{"formula": "the reaction IrF* + H* → Ir* + HF* on Al/Ir-terminated IrAl(110)", "xc": "rev-vdW-DF2", "remark": "this method missed its lab check; the saddle is only one stage's, and another may be higher; DFT didn't follow the whole path", "activation energy E_a (reference: reactants adsorbed separately) [eV]": 1.35}